Simulation summary

[PBEsol] CuAl in P-6m2: density of states within about 0.2 eV of the Fermi level = 0.232 states/eV per atom, mean Fermi velocity = 8.346 10⁵ m/s, shear modulus (Hill average) = 52.74 GPa, Young's modulus (Hill average) = 138.3 GPa, elastic constant C11 = 175.7 GPa, elastic constant C12 = 87.73 GPa; vs experiment: CuAl (body-centred orthorhombic): Young's modulus 138 GPa